Computed values

cubic perovskite BaMoO3 [Pm-3m] (bands: r2scan, kelvin: 600) was studied in r2SCAN+DMFT on the frontier bands at 600 K, paramagnetic, where its paramagnetic gap from DMFT on the frontier bands equals 0.0 eV.